Formula	Symmetry	Case	Method	Remark	Largest eigenvalue of κ_lat (r2SCAN+U, phonon BTE, T = 300 K) [W/(m·K)]	r2SCAN+U BTE mean phonon thermal conductivity at room temperature neglecting phonon-isotope scattering [W/(m·K)]	κ_L along a at room temperature (BTE, r2SCAN+U) [W/(m·K)]	Lattice thermal conductivity along the b axis at room temperature (BTE, r2SCAN+U) [W/(m·K)]	r²SCAN+U Boltzmann transport lattice thermal conductivity κ_lat along [001] at room temperature [W/(m·K)]
calcite-type CrBO3	-	temperature: 300, grain: 20	r2SCAN+U	without scattering by spins	50.96	50.56	50.96	50.96	46.43
MoZn3O4	P42/mmc, tetragonal	temperature: 300	r2SCAN+U	without scattering by spins	23.06	23.86	23.06	23.06	19.25